{"compound": "TlOCl", "space_group": "Pmmn", "method": "r²SCAN+D3(BJ)", "density [g/cm³]": 6.737, "mean distance to the nearest neighbour [Å]": 2.347, "lattice constant a [Å]": 3.691, "lattice constant b [Å]": 4.212, "lattice constant c [Å]": 8.112, "mean distance from the Tl site to its 4 nearest neighbours [Å]": 2.280}